Simulation summary

ZrSn3S4Se4 in P3m1 by PET-MAD-S 1.6+D3(BJ) (machine-learned potential) → frequency of the lowest Γ-point optical mode (negative values denote imaginary frequencies) 17.41 1/cm